Crystal & Symmetry & Case & Theory & Result \\
\hline
Hf$_3$Nb$_2$WN$_6$ & Cmmm, No. 65 & at 5 gigapascals & GGA-PBEsol & a-axis length 4.401 angstrom; unit cell dimension b 13.17 angstrom; c-axis lattice parameter 4.407 angstrom; density ρ 12.86 g cm⁻³; avg. NN distance r$_{NN}$ 2.188 angstrom; shortest N–neighbor distance in the first coordination shell 2.168 angstrom \\
SrF$_2$ & P4$_2$/mnm, No. 136 & - & PET-MAD-S 1.6+D3(BJ) (machine-learned potential) & E − E$_{fluorite}$ 144.9 meV atom⁻¹ \\